Computed values

Compound; Symmetry; Case; Method; Remark; Result
pristine W(110); -; "reaction Ru(PhEt)(Et-chd) → C16H21Ru* + H* (by C-H scission; Ru(PhEt)(Et-chd) = (1-ethyl-1,4-cyclohexadiene)(ethylbenzene)ruthenium), 1.13 nm² cell, gas at 10 Pa"; transition-state theory on optB88-vdW//r2SCAN+rVV10; "r2SCAN+rVV10 missed its lab check on sticking probabilities; crowded by its periodic images"; "log10 of the reverse rate constant in s⁻¹ (250 °C) 6.6; log10 of the reaction probability per collision (250 °C) 0.0"
4H-SiC; -; nickel on the silicon site, on the 2b site with 4 C neighbours at a mean 1.89 Å; r²SCAN; -; "unpaired electrons (charge +2) 0.0; unpaired electrons (charge +1) 1; unpaired electrons (charge 0) 2; unpaired electrons (charge -1) 3; unpaired electrons (charge -2) 2; local moment on the Ni atom (charge +1, in its PAW sphere) 0.50 μB"
NiF + F channel of gas-phase NiF2 dissociation; -; -; r2SCAN-D4//ωB97X-D3(BJ); "not checked against measurements; an electronic state is unsure"; bond dissociation energy at 0 K 5.36 eV
C2H5* → C2H4* + H* on Ru/Si-terminated RuSi(110) with the CsCl structure; -; -; RPBE//rev-vdW-DF2; -; activation barrier from the adsorbed reactant 1.06 eV
MoSi2; I4/mmm; zinc on the silicon site; PBEsol on r2SCAN geometries; "not checked against measurements; may not be converged with the cell's size"; solution energy (against bulk Zn and bulk Si) 1.08 eV
t-Hf0.5Zr0.5O2 (112) slab in vacuum (P42/nmc, 8 cation layers); -; indexed on a 3.6 × 3.6 × 5.2 Å cell, Hf and Zr in alternate planes, 1×2 cell, bare; one-shot HSE06 on r2SCAN+rVV10 orbitals and geometries; "not checked against measurements; the film left that phase as it relaxed, and what it became depends on the search"; "excess energy per surface area (mean of both faces, relative to the crystal) 1.390 J/m²; energy relative to the bulk monoclinic (P21/c) phase 523.5 meV per cation"
amorphous InGaZnO4; -; "O atom (bonded to 3 Ga; 3.10 Å from the defect) at interstitial H (charge -1; as H on metal; nearest metals Ga at 1.8 Å, In at 2.0 Å, Ga at 2.9 Å, In at 2.9 Å and In at 3.0 Å)"; r²SCAN; "such values missed their lab check; a learned potential made the glass; usually not the lowest form at this charge"; "quadrupole coupling C_Q of ¹⁷O 3.68 MHz; field-gradient asymmetry η 0.37"
gaseous CMe2; -; name: dimethylcarbon; ωB97M-V//ωB97X-D3(BJ); "not checked against measurements; a ground state's spin is unsure"; "vertical ionization energy 8.32 eV; adiabatic ionization energy 7.54 eV"
wet-etch step in which aqueous OH⁻ cleaves the SiC or SiCO model cluster Si(CH2SiH3)(OH)2-CH2SiH3 at the Si-C bond; -; 3 further explicit waters, etchant at 1 mol/L, associative path; r2SCAN-D4/SMD//B3LYP-D4; "this method missed its lab check; the change with temperature is unreliable"; log10 of the Eyring rate per bond in s⁻¹ (80 °C, 1 mol/L of etchant) -4.2
fcc Cu(111) / C54 TiSi2(001) junction; -; listed from the bottom up, matched at 13:4 surface cells, strained by up to 2.4%, each crystal's close-packed rows turned from the last one's by 15°, with a the shortest axis and c the longest; r²SCAN; "this method missed its lab check; an idealized interface"; work of adhesion (between the lower Cu and the upper TiSi2) 2.52 J/m²
m-HfO2; -; magnesium on the hafnium site paired with nitrogen on the oxygen site, charge +2, spin 1/2, on the O site with 3 Hf at a mean 2.08 Å, about C1 symmetry, nucleus: Hf with 7 O at 2.03 to 2.44 Å, 3.51 Å from the atom with the most spin; HSE06; the isotropic part lacks core polarization; "isotropic ¹⁷⁷Hf hyperfine coupling a 5.78 MHz; axial ¹⁷⁷Hf hyperfine coupling b (A∥ = a + 2b) 0.76 MHz"
gaseous Ru(MeCp)(dmpd); -; name: (2,4-dimethylpentadienyl)(methylcyclopentadienyl)ruthenium; ωB97M-V//ωB97X-D3(BJ); not checked against measurements; "vertical ionization energy 6.98 eV; adiabatic ionization energy 6.54 eV"
VSi2; P6222; carbon on the silicon site; RPBE + defect scattering theory; "not checked against measurements; only the initial slope, as a whole at.% may add far less"; residual resistivity in the dilute limit (averaged over directions) 14.0 μΩ cm per at.%
cadmium–hafnium neutral-atom pair in isolation; -; lowest electronic state found; scalar-relativistic r2SCAN; -; "energy of the next electron configuration found above the lowest (0.45 Å apart) 0.44 eV; energy of the next electron configuration found above the lowest (0.5 Å apart) 0.40 eV; energy of the next electron configuration found above the lowest (0.6 Å apart) 0.37 eV; energy of the next electron configuration found above the lowest (0.7 Å apart) 0.26 eV; energy of the next electron configuration found above the lowest (0.8 Å apart) 0.93 eV; energy of the next electron configuration found above the lowest (0.9 Å apart) 0.90 eV"
cubic ZnO (110) slab model (rock salt, Fm-3m, 7 cation layers, no substrate); -; bare; one-shot HSE06 on r2SCAN+rVV10 orbitals and geometries; "not checked against measurements; it may have no barrier to the lower form; only metastable"; "surface energy (mean of both faces) 1.65 J/m²; energy relative to the bulk wurtzite (P63mc) phase 632.9 meV per cation"
La3HfSb5; P63/mcm; r2SCAN structure; PBEsol + Boltzmann transport with a constant mean free path; "the same calculation in r2SCAN missed its lab check; without dispersion, so weakly bound layers or chains may lie too far apart; may not be converged; so anisotropic that a polycrystal's value can lie far from the mean"; "ordinary weak-field Hall coefficient at 295 K (negative if electron-like) (field along a) 13.9 ×10⁻¹⁰ m³/C; ordinary weak-field Hall coefficient at 295 K (negative if electron-like) (field along c) -21.5 ×10⁻¹⁰ m³/C; ordinary weak-field Hall coefficient at 295 K (negative if electron-like) (averaged over directions) 2.12 ×10⁻¹⁰ m³/C"
ordered InAs0.25P0.75; P-43m; carbon on the phosphorus site, an ordered alloy; DD-RSH-CAM + a hydrogenic model with r2SCAN's band mass; this method missed its lab check; "transition level above valence band (0/-1) 0.04 eV; transition level below conduction band (0/-1) 1.14 eV"
BaPdSn3; I4mm; r2SCAN structure; PBEsol + Boltzmann transport with a constant mean free path; the same calculation in r2SCAN missed its lab check; "apparent carrier density from the size of the mean Hall coefficient at 295 K 4.78 ×10²² cm⁻³; Hall mobility at 295 K per nm of mean free path 0.675 cm²/(V s)"
Pca2₁ Hf0.5Zr0.5O2 with 9.38% Ti on the cation sites; -; stress-free, one quasi-random Zr15Hf14Ti3O64 cell; LDA; not checked against measurements; mean optical permittivity 5.55
amorphous In-Ga-Zn-O (In:Ga:Zn = 1:3:2); -; "O atom (bonded to 1 In, 1 Ga and 2 Zn; 3.39 Å from the defect) at an O vacancy holding one H (charge +1; as H on metal; the missing O was bonded to 2 Ga and 1 Zn; nearest metals Ga at 1.9 Å, Zn at 1.9 Å, Ga at 2.4 Å, Ga at 3.7 Å and Zn at 3.9 Å)"; LAK on r2SCAN geometries; "such values missed their lab check; a learned potential made the glass"; quadrupole coupling C_Q of ¹⁷O -1.53 MHz
surface reaction MoO2I2_ads → MoO2I_ads + I_ads on single-crystal Mo(110); -; -; harmonic transition-state theory on r2SCAN+rVV10//rev-vdW-DF2; "the same calculation in rev-vdW-DF2 missed its lab check on barriers; a bond is so stretched that an adsorbate may be little more than its pieces; it probably has a faster way to split"; log10 of the backward rate constant in s⁻¹ (300 °C, per site at unit coverages) 6.5
HfO2:Er (Pca2₁, 6.25% cation-site substitution, 1.56% of O sites vacant for charge balance); -; stress-free, one quasi-random Hf30Er2O63 cell, uniform polarization reversal with the polar and spacer layers swapping roles; r²SCAN; "the same calculation in r2SCAN+rVV10 missed its lab check; another path to the same state is lower; real films switch at far lower fields"; "intrinsic coercive field from the path's steepest slope (forward) 14.0 MV/cm; intrinsic coercive field from the path's steepest slope (backward) 12.0 MV/cm"
cleavage of NH* to H* + N* on Rh(111) with a preadsorbed F adlayer of areal density 13.9 nm⁻²; -; 1.01 nm² cell; harmonic transition-state theory on RPBE//rev-vdW-DF2; an adsorbed atom has sunk below the surface; log10 of the backward rate constant in s⁻¹ (300 °C, per site at unit coverages) 4.2
TaN(100) (cubic, clean, distorted); -; "C atom (in C3H5O2; bonded to 2 H and 2 C) of reacted EtCOOH (split into C3H5O2 (on Ta) and H (on Ta)), coverage 0.65 per nm²"; RPBE ΔSCF on r2SCAN+rVV10 geometries; "its lab check passed, but had no case like this; the thin slab distorts; the surface is metastable, as it has a lower form; the slab is probably too thin, so it may be 0.4 eV off; other products may be lower; the hole is probably overscreened in this small cell"; core-level C 1s binding energy (from the Fermi level, calibrated to one measured line) 286.33 eV